| Formula | Space group | Case | Theory | Remark | VBM depth below vacuum [eV] |
|---|---|---|---|---|---|
| orthorhombic CuGeO3 | - | ultrathin sheet, 1 monolayer | HSE03 | not the ground state | 7.91 |
| Ag2 S6 Sc2 Sn1(010) slab | #12 | 5.6-Å-thick slab | HSEsol | - | 5.57 |